PET-MAD-S 1.6 (machine-learned potential) run on monoclinic TiMoN2 (C2/m) finished: lowest zone-center optical phonon frequency (negative if imaginary) = -214.9 cm-1